Simulation summary

1. amorphous InGaZnO4 (cooled at 3 K/ps), Ga atom (with a share of the trapped electrons; neighbours O at 1.86, 1.89 and 1.92 Å; nearest metal Zn at 2.69 Å; 1.62 Å from the defect) at an O vacancy (charge 0; the missing O was bonded to 1 Ga and 3 Zn; nearest metals Ga at 1.6 Å, Zn at 1.8 Å, Zn at 1.8 Å, Zn at 3.1 Å and Ga at 3.4 Å): r²SCAN (remark: not checked against measurements; a learned potential made the glass; with the core hole its sign may differ) initial-state Ga 1s binding-energy shift (relative to its element's mean in the defect-free film) 0.03 eV, initial-state Ga 1s binding-energy shift (relative to the same atom without the defect) 0.28 eV